Calculated properties

Calculations on Si₂Cl₆* → SiCl₂SiCl₃* + Cl* on Ni/Si-terminated NiSi(111) with 0.6 iPr-dad per nm² (1.54 nm² cell, iPr-dad: 1,4-diisopropyl-1,4-diazabutadiene) with r2SCAN+rVV10//rev-vdW-DF2 (remark: the same calculation in rev-vdW-DF2 missed its lab check on clean surfaces' barriers; the clean surface's cell may differ in width) yield an energy of the transition state less that on the clean surface, both relative to the gas of -0.01 eV.
Calculations on a C atom (bonded to 3 H and C; one of 3 alike) of intact adsorbed Y(EtCp)3 on OH-terminated α-cristobalite SiO₂(101) bearing 4.9 single Si–OH groups per square nanometer (coverage 0.61 × 10¹⁴ cm⁻²) with PBEsol ΔSCF on r2SCAN+rVV10 geometries (remark: not checked against measurements) yield a core-level C 1s binding-energy shift (relative to C bonded to 3 H and C in gaseous Y(EtCp)3, a mean over 3 such atoms) of -0.40 eV.
Calculations on an N atom (bonded to 2 C and Al, and to Al of the surface; one of 3 alike) of intact adsorbed Al(NMe2)3 on pristine α-Al₂O₃(0001) (coverage 0.73 × 10¹⁴ cm⁻²) with PBEsol ΔSCF on r2SCAN+rVV10 geometries (remark: its lab check passed, but had no case like this; partly dissociated, with a bond stretched by over 18%) yield a core-level N 1s binding energy (from the vacuum level of the adsorbate-free surface, calibrated to one measured line) of 403.98 eV.
Calculations on a Zn atom (bonded to 4 O at 1.94 to 2.02 Å) in a-GaZnO (Ga:Zn = 2:1) (sample 4, generated by quenching, no defect introduced) with HSE06 on r2SCAN geometries (remark: such values missed their lab check; a learned potential made the glass) yield a quadrupole coupling C_Q of ⁶⁷Zn of 19.1 MHz.
Calculations on a Ru-on-Si substitution in 4H-carborundum [P6₃mc] (4H polytype, charge +1, spin 1/2, on the hexagonal site of Si, about C1 symmetry, nucleus: Ru with 4 C at 1.95 to 1.97 Å, part of the defect and with the most spin) with r2SCAN on HSE06 geometries (remark: not checked against measurements; sensitive to the k-mesh; rough, as it's sensitive to the k-mesh; the sign means little, as η is near 1) yield a quadrupole coupling eQVzz/h of ¹⁰¹Ru of -143 MHz.
With rev-vdW-DF2//r2SCAN+rVV10, we obtain for the reaction N2H4(g) → N2H3* + H* (dissociative adsorption; N2H3 goes to the Ga atom and H to the N atom) at two top atoms that face each other across a trough (bare Ga and bare N) on clean GaN (101̄0) facet (1.32 nm² surface cell) (remark: r2SCAN+rVV10 missed its lab check on barriers) an activation barrier (from the adsorbed state) of 0.12 eV, a transition-state energy (relative to the separated reactants) of -1.88 eV and a reverse barrier of 0.51 eV.
With DD-PBE0 on HSE06 geometries, we obtain for a C-on-O substitution next to Li in an interstitial position in m-hafnium(IV) oxide (charge 0, spin 1/2, on the O site with 4 Hf at a mean 2.20 Å, about C1 symmetry, nucleus: C with 1 Li at 2.09 Å and 4 Hf at 2.17 to 2.31 Å, part of the defect and with the most spin) an isotropic ¹³C hyperfine coupling a of 29.3 MHz, an axial ¹³C hyperfine coupling b (A∥ = a + 2b) of 58.3 MHz and a net spin on the atom (in its Voronoi cell) of 0.692 electrons.
Calculations on Y-doped tetragonal (P42/nmc) HfO₂ with Y on 6.25% of cation sites and compensating vacancies on 1.56% of O sites (polar-phase (111) in-plane lattice, ε_∥ = -2%, this phase in its lowest-energy epitaxial orientation, single quasirandom Hf₃₀Y₂O₆₃ supercell) with HSE06 on r2SCAN+rVV10 geometries (remark: not checked against measurements; the tetragonal cell is distorted, and is tetragonal only on average) yield a calculated band gap (counting any defect levels) of 6.00 eV.
With one-shot HSE06 on r2SCAN+rVV10 orbitals and geometries, we obtain for a free-standing (101) film of 6 cation layers cut from tetragonal (P42/nmc) ZrO2 (indexed on a 3.6 × 3.6 × 5.2 Å cell, with 2 H2O taken up on each face, doped with 1 Ge for Zr per 45 Å² cell, dopants in the middle layers) (remark: not checked against measurements) a solution energy (taking up rutile GeO2 and giving off monoclinic ZrO2) of 0.351 eV per Ge.
Calculations on an Si₂=N• dangling bond with added F near the polar-face Si₃N₄/Al₀.₂₅Ga₀.₇₅N interface (d = 3.3 Å into a-Si₃N₄ from the metal-polar (0001) Al₀.₂₅Ga₀.₇₅N interface (#1)) with HSE06 hybrid DFT (remark: one site in one model) yield a net spin moment (charge state 0) of 0.00 μB, a length of the F atom's shortest bond, to N (charge state 0) of 1.437 Å and an intrinsic atomic orbital (IAO) charge of the F atom (charge state 0) of -0.25 e.
With RPBE on r2SCAN geometries, we obtain for an extra Y atom in amorphous Ru50Ti50 (relaxed from the largest voids, mean over sites) (remark: not checked against measurements; a learned potential made the glass; the glass settled further at some sites) a solution energy (against bulk Y) of 0.24 eV and a solution energy at the easiest hop's saddle (against bulk Y) of 1.86 eV.
With DD-PBE0 on HSE06 geometries, we obtain for a Sc-on-Hf substitution next to a Sr-on-Hf substitution in ordered Hf₀.₅Zr₀.₅O₂ [Pc] (polar orthorhombic phase, Hf and Zr in alternate (001) planes, charge 0, spin 1/2, about C1 symmetry, nucleus: Zr with 7 O at 2.01 to 2.29 Å, 4.04 Å from the atom with the most spin) (remark: a lower, rearranged state exists; the isotropic part lacks core polarization) an axial ⁹¹Zr hyperfine coupling b (A∥ = a + 2b) of -5.41 MHz.
With HSE06 on r2SCAN geometries, we obtain for an O atom (bonded to 3 Ga at 1.84 to 1.98 Å) in a-GaZnO (Ga:Zn = 5:1) (sample 5, generated by quenching, no defect introduced) (remark: such values missed their lab check; a learned potential made the glass; the sign means little, as η is near 1) a quadrupole coupling C_Q of ¹⁷O of 4.65 MHz.
Calculations on the etch step (*Ge)2GeCl2 + HCl(g) → (*Ge)GeCl3 + *GeH (HCl breaking the Ge-Ge back bond; once the site has reacted with 1 HCl) on Ge(111), with one H on each top Ge atom (1.25 nm² cell) with r2SCAN+rVV10 yield a change in the cell's outward dipole (at the transition state, from the surface before the step) of -0.11 e Å, a Hirshfeld charge of the reacting Cl atom (at the transition state) of -0.05 e, a Hirshfeld charge of the reacting H atom (at the transition state) of 0.00 e and a change in the cell's outward dipole (with the products adsorbed, from the surface before the step) of -0.13 e Å.
With r2SCAN meta-GGA, we obtain for O interstitial in amorphous In-Ga-Zn-O (In:Ga:Zn = 3:2:1) (at a site where it rests at charge 0 as a peroxide ion, with O bonded to Ga at 1.89 Å, Ga at 2.06 Å, and O bonded to Ga at 2.08 Å, In at 2.15 Å, In at 2.34 Å, Fermi level at the conduction band minimum, against ½O2) (remark: a learned potential made the glass; not checked against measurements, and a related check on crystals missed; one site in one model) a formation energy (charge -2) of -0.78 eV.
With r2SCAN+rVV10, we obtain for the Ru/o-Hf₀.₅Zr₀.₅O₂/Ru stack in short circuit ((111)-oriented Pca2_1 film, (0001)-oriented metal) (6 cation planes thick, ordered alloy, hcp Ru strained to fit the film, abrupt single-domain model, polarization counted from cubic fluorite, with Zr in place of all the outermost cations at its top interface, polarized away from the top interface) (remark: the same calculation in HSE06 missed its lab check) an electron barrier (interface that the polarization points away from) of 1.82 eV, an electron barrier (interface that the polarization points toward) of 2.02 eV, a hole barrier (interface that the polarization points away from) of 2.76 eV and a hole barrier (interface that the polarization points toward) of 2.56 eV.
With r2SCAN on HSE06 geometries, we obtain for a Si-on-As substitution next to a vacant As site in cubic gallium monoarsenide (charge +1, spin 1/2, about Cs symmetry, nucleus: Si with 4 Ga at 2.35 to 2.42 Å, part of the defect, 6.15 Å from the atom with the most spin) (remark: this charge is never the stable one; the isotropic part lacks core polarization) an isotropic ²⁹Si hyperfine coupling a of 1.03 MHz and an axial ²⁹Si hyperfine coupling b (A∥ = a + 2b) of -0.26 MHz.
Calculations on an ordered monolayer of the thiol C10H5F17S (R-SH → RS* + H*, R = 1H,1H,2H,2H-perfluorodecyl, H* on a surface anion) on uncovered (0001) surface of the hexagonal phase of La₂O₃ (areal density 2.99 nm⁻², 2-molecule supercell) with rev-vdW-DF2 (remark: this kind of calculation missed its lab check; such tilts were far too large; includes a rearrangement of the surface) yield a mean tilt of the tails from the surface normal of 40 degrees.
Calculations on an In atom (bonded to 6 O; 2.72 Å from the defect) at interstitial H (charge -1; as a hydroxyl; nearest metals Zn at 2.5 Å, In at 2.6 Å, In at 2.7 Å, In at 2.7 Å and In at 2.7 Å) in InGaZnO₄ quenched into the amorphous state at 3 K ps⁻¹ with LAK on r2SCAN geometries (remark: such values missed their lab check, which had only other elements; a learned potential made the glass; metals trap two of the electrons, and in HSE06 such forms are almost never as stable as charge +1; includes a lasting rearrangement of the glass) yield a quadrupole coupling C_Q of ¹¹⁵In of -136 MHz.
With DFT (PBEsol), we obtain for platinum atoms randomly occupying cobalt lattice sites in cubic cobalt disilicide (CoSi₂) [Fm3̄m] (concentration 36% on the cobalt sublattice, 12.1 per 100 sites overall) a density of states at the Fermi level of 0.27 states/(eV atom).
With ωB97M-V/SMD//B3LYP-D4, we obtain for Si-N bond breaking in silicon nitride (modeled by the cluster Si(OH)₂F-NHSiH₃) by an aqueous etchant of HF plus H₃PO₄ (explicit solvation by 3 extra waters, 1 molar etchant in preassociated form, associative channel) (remark: this method missed its lab check) an electronic energy of the third intermediate relative to the separated reactants (adduct) of -100.9 kJ/mol, an electronic energy of the fourth transition state relative to the separated reactants (Si-N breaks) of -69.3 kJ/mol and an electronic energy of the product complex relative to the separated reactants of -111.5 kJ/mol.
Calculations on K migration by the interstitial mechanism in rutile GeO2 [P42/mnm] (path: the lowest for long-range travel along one line, charge +1) with HSE06 hybrid DFT (remark: not checked against measurements) yield a lowest principal value of the saddle's elastic dipole less the ground state's orientation average (positive if it expands the crystal) of -0.2 eV, a middle principal value of the saddle's elastic dipole less the ground state's orientation average (positive if it expands the crystal) of 1.9 eV and a highest principal value of the saddle's elastic dipole less the ground state's orientation average (positive if it expands the crystal) of 3.6 eV.
Calculations on one triplet O2 molecule in amorphous CaMgSi2O6 with r2SCAN+rVV10 (remark: not checked against measurements; a learned potential made the glass; the search can miss sites where the gas takes an electron or reacts) yield a solution energy at the lowest site (from the free gas, negative if bound, median over 5 cells) of 0.23 eV and a solution energy at the lowest site with zero-point energy (from the free gas, negative if bound, median over 5 cells) of 0.28 eV.
With BEEF-vdW on rev-vdW-DF2 geometries, we obtain for an ordered monolayer of the alcohol C8H18O (R-OH → RO* + H*, R = octyl, H* on a surface anion) on adsorbate-free RuO₂(110) (remark: not checked against measurements; r2SCAN+rVV10's magnetism here may be an artefact; a small difference, which magnifies errors; at one density or more, protons moved, so the layer isn't quite the equation's product; at one density or more, without spin, though the layer may be magnetic) a reaction energy per added molecule (on going from 3.40 to 5.10 per nm², negative if favourable) of -0.7 eV.
Calculations on an O atom (bonded to 2 In and 2 Zn; 3.08 Å from the defect) at an O vacancy holding one H (charge -1; as H on metal; the missing O was bonded to 2 In and 2 Zn; nearest metals Zn at 1.5 Å, In at 1.7 Å, Zn at 2.1 Å, In at 2.5 Å and In at 3.5 Å) in amorphous In-Ga-Zn oxide (In:Ga:Zn = 2:1:3) with r2SCAN meta-GGA (remark: not checked against measurements; a learned potential made the glass; it may ionize in a larger cell; metals trap two of the electrons, and in HSE06 such forms are almost never as stable as charge +1; without the cell's charged background, about 0.2 eV higher per unit of positive charge; with the core hole its sign may differ) yield an initial-state O 1s binding-energy shift (relative to its element's mean in the defect-free film) of -0.29 eV and an initial-state O 1s binding-energy shift (relative to the same atom without the defect) of -0.08 eV.
With CCSD(T) with measured sublimation enthalpies and rev-vdW-DF2's formation energy of the solid, we obtain for the reaction Ni(tmeda)Cl2(g) + 6 [AlH(CH3)2]2(g) → NiAl3(s) + 7 Al(CH3)3(g) + 2 Al(CH3)2Cl(g) + CH3N(CH3)CH2CH2NCH2(g) + 13/2 H2(g) (tmeda: tetramethylethylenediamine) a reaction enthalpy at 298 K of 2.03 eV.
With LAK on r2SCAN geometries, we obtain for an H atom (of a hydroxyl; nearest O at 0.983 and 1.67 Å; its O has Ga at 1.90 Å (which has 5 O), In at 2.09 Å (6 O)) at interstitial H (charge +1; as a hydroxyl; nearest metals Ga at 2.5 Å, Ga at 2.6 Å, Ga at 2.6 Å, Zn at 2.7 Å and In at 2.8 Å) in amorphous oxide with a metal composition of In:Ga:Zn = 2:3:1 (remark: such values missed their lab check, which had only other elements; a learned potential made the glass) a quadrupole coupling C_Q of ²H of 0.223 MHz and a field-gradient asymmetry η of 0.08.
With rev-vdW-DF2//r2SCAN+rVV10, we obtain for the removal of one surface atom as Rh(g) on I-covered Rh(111) at a coverage of 1.3 I atoms/nm², starting from the clean surface (0.75 nm² surface cell) (remark: not checked against measurements; an upper bound; its electronic state is in doubt; r2SCAN+rVV10's magnetism here may be an artefact) a removal energy (at the easiest site found, with any ligands taken from the surface) of 7.21 eV.
Calculations on the splitting of the silicon–chlorine bond of Si(SiH₃)₃–Cl (a cluster mimicking silicon etched with a halogen) by OH⁻ in water (cluster-continuum, 1 added explicit waters, etchant at 1 M, direct pathway without adduct intermediate) with PBE0-D3(BJ)/SMD//B3LYP-D4 (remark: this method missed its lab check; rough, as its top isn't a saddle; with so few waters the barrier may be far off) yield a Gibbs energy barrier at 25 °C (largest rise from the reactants or any minimum reached first) of 33.4 kJ/mol and a log10 of the Eyring rate per bond in s⁻¹ (25 °C, 1 mol/L of etchant) of 6.9.
With PBEsol on r2SCAN+rVV10 geometries, we obtain for a shorted capacitor of wurtzite Al0.67Sc0.33N (0001) on Pt(111) and under Nb-ended NbN(111) (8 cation planes thick, ordered alloy with zigzag chains of the rarer cation, fcc Pt and rock-salt NbN strained to fit the film, abrupt single-domain model, at the top electrode) (remark: the same calculation in r2SCAN+rVV10 missed its lab check; the top electrode is strained by up to 5.0%; a band edge is near the Fermi level in r2SCAN+rVV10, so carriers may spill into the film; includes any change in the interface's bonding) a change in the electron barrier on polarization switching (pointing away from the electrode minus toward it) of 0.95 eV.
Calculations on the loss of one H atom from adsorbed CHCHO to the Ir(100) surface, leaving CHCO* and H* with r2SCAN+rVV10//rev-vdW-DF2 (remark: the same calculation in rev-vdW-DF2 missed its lab check; the saddle has no imaginary mode on a rigid slab; the saddle is mainly another motion than the bond's breaking) yield an activation barrier from the adsorbed reactant of 0.69 eV.
With DD-PBE0, we obtain for interstitial H in amorphous In-Sb oxide (In:Sb = 5:1) (remark: a learned potential made the glass; not checked against measurements; in r2SCAN it would probably ionise first at some sites) a standard deviation over sites of the lowest single-hop barrier (charge -1, H moves among the metals) of 0.13 eV.